Computed values

formula & space group & case & method & remark & result \\
\hline
regular O atom near the a-Al₂O₃/a-InGa₃Zn₂O₈ interface & - & 1.2 Å into the amorphous Al2O3 from interface 1, total charge +1, reaction: O-H → H on another O, sought towards the channel's middle & hybrid DFT (HSE06) & one path at one site in one model; the products have a lower arrangement; not checked against measurements & reverse activation energy 0.95 eV \\
RuAl & No. 221 & [11̄0] step on the (110) surface, unreconstructed single-layer step, vicinal (2 2 1̄) surface, terrace width 6.0 Å, second most stable edge termination in PBEsol at mid-range chemical potentials, lowest-coordinated atom Ru (CN 7), deficit of 0.5 Al atoms per period relative to bulk and terraces & LDA on rescaled PBEsol geometries & such dipoles came out smaller than the few measured ones & dipole moment per step-edge period μ_step (positive for a work function decrease) -0.004 D \\
gaseous RuOF2⁻ & - & doublet, anion of: difluorooxoruthenium & ωB97X-D3(BJ) & - & energy of zero-point vibrations 0.159 eV \\
pair of neutral Bi atoms in vacuum & - & lowest-energy electronic solution found, classical scattering integral over the repulsive part of the pair potential, energy as E_CM & scalar-relativistic LDA & not checked against measurements & σ_MT(E = 100 eV) 6.48 Å²; σ_MT(E = 300 eV) 4.35 Å²; σ_MT(E = 1000 eV) 2.60 Å²; σ_MT(E = 3000 eV) 1.49 Å² \\
C & No. 227 & vacancy, charge +1, spin 1/2, about C2v symmetry, nucleus: C with 3 C at 1.49 Å, 2.72 Å from the atom with the most spin, mean of 2 alike & DD-PBE0 on HSE06 geometries & - & isotropic ¹³C hyperfine coupling constant -18.6 MHz; b(¹³C) (where A∥ = a + 2b) -9.94 MHz; net spin within the atom's Voronoi cell -0.095 electrons \\
bare Co(0001) against SiOCH (modelled by methylated amorphous SiO₂ with 2.8 Si-CH₃ and 1.4 OH per nm²) & - & initial uptake of bis(ethylcyclopentadienyl)ruthenium after the inhibitor bis(dimethylamino)dimethylsilane (100 Pa; a layer with a one-molecule gap in each cell wherever it stays, which leaves Co(0001) and SiOCH with none), P_prec = 10 Pa & transition-state theory on r2SCAN+rVV10 (no better than guessing on published processes) & this method missed its lab check on sticking probabilities; first steps on ideal surfaces, not a film's selectivity; one patch of a glass that a learned potential made; the slab may have a lower form; this approach missed its lab check on selectivity; uptake on Co(0001) may be too high; uptake on SiOCH may be too high & log10 of the relative uptake rate on Co(0001) versus SiOCH at 250 °C 18.6; log10 of the relative uptake rate on Co(0001) versus SiOCH at 350 °C 15.3 \\
reaction SiCl₃OH* → SiCl₂OH* + Cl* on Ru/Si-terminated CsCl-type RuSi(110) & - & - & optB88-vdW//rev-vdW-DF2 & not checked against measurements & reaction energy E_rxn, non-interacting separate adsorbates -0.78 eV \\
pristine Ir(111) surface & - & reaction TaCl5 → TaCl4* + Cl* (dissociative adsorption), lateral cell area of 1.02 nm² & rev-vdW-DF2//r2SCAN+rVV10 & r2SCAN+rVV10 missed its lab check on barriers & transition-state energy relative to the adsorbed state 0.25 eV; E_TS relative to separated reactants -1.98 eV; reverse activation energy 0.37 eV \\
hydroxylated m-ZrO₂(1̄11) surface (4.5 bridging OH/nm²) & - & MoO2Cl2 adsorbed on a full inhibitor layer of butanal (bound by butanal + H* → C4H9O*; 3.0 per nm²), less one molecule per cell,, supercell area 1.33 nm², p_gas = 10 Pa & transition-state theory on optB88-vdW//r2SCAN+rVV10 & not checked against measurements; with estimated vibrations & log10 θ_eq of the intact molecule at 400 °C, neglecting reactions -0.1 \\
the 180° domain wall on (100) in tetragonal PbTiO3 & - & at -1% biaxial strain across the polar axis & DFT (r2SCAN) & not checked against measurements & polarization difference across the domain wall 244.9 μC/cm² \\
added lithium atom in amorphous silicon oxycarbide with 9% C and no H & - & charge state q = +1, arithmetic mean over cells & RPA on r2SCAN's orbitals & not checked against measurements; the glass is a bond-switching model; from 1 of 3 cells & correction to the r2SCAN migration barrier, 10 Å from the minimum-energy site 0.01 eV \\
hydrogenated amorphous silicon carbonitride (a-SiCN:H, 39 at.% H, Si₃₆N₂₂C₂₈H₅₄ cell) & - & reaction Si-C + H2S → Si-SH + H-C of one molecule with one Si-C bond, after reaction at a single typical site (originally: bond length 1.84 Å, attacked Si with 2 N and 2 C neighbors, departing C with 2 H and 2 Si at 106°, 113° and 114° to the bond) & r2SCAN+rVV10 & the glass is a bond-switching model & attacked-Si Bader charge 2.88 e; Bader effective charge of the departing C atom -0.69 e; net Bader charge on the reacting molecule's S -0.65 e; net Bader charge on the transferring H -0.02 e \\
gas-phase reaction e + C₃F₃ → CFCCF + F⁺ + 2e & - & parent molecule: trifluoropropargyl radical & r2SCAN-D4//ωB97X-D3(BJ) & not checked against measurements; a ground state's spin is unsure & 0 K thermochemical threshold energy 22.60 eV \\
reaction Ru(C2H5)Cp(CO)2* → Ru(CH3CH)Cp(CO)2* + H* on Ru(0001) & - & - & optB88-vdW//rev-vdW-DF2 & the same calculation in rev-vdW-DF2 missed its lab check & activation energy from the adsorbed reactant 0.35 eV; transition-state level on the energy profile, with the gas-phase reactant as zero -2.29 eV \\
amorphous SiOCN containing 11 atomic percent hydrogen (modeled as Si₄₀O₄₀N₁₈C₁₀H₁₄) & - & reaction Si-N + HF → Si-F + H-N of one molecule with one Si-N bond, at one 1.75 Å Si–N bond selected for a low-energy product, attacked Si coordinated by 2 O and 2 N, leaving N by 3 Si at 125° and 126° to that bond & rev-vdW-DF2 on r2SCAN+rVV10 geometries & not checked against measurements; the glass is a bond-switching model & energy of the pre-reaction complex relative to the gas-phase molecule and the bare glass -0.39 eV \\
bridged organosilica glass (SiCOH) with 25% CH₂ and 75% O bridges (simulated as Si₃₂C₁₆O₄₈H₃₂) & - & one NO molecule, solute at rest in its lowest-energy site in one amorphous cell, centred 2.94 Å from the nearest atom of the solute-free host, minimum solute–host separation r(N–H) = 2.64 Å & r2SCAN+rVV10 & the glass is a bond-switching model; the search can miss sites where the gas takes an electron or reacts & net molecular charge (Bader) -0.02 e; molecular spin population as a fraction of that of the isolated molecule 0.99; bond distance within the molecule 1.166 Å; Δr_max of the host atoms 0.17 Å; glass strain energy 0.01 eV \\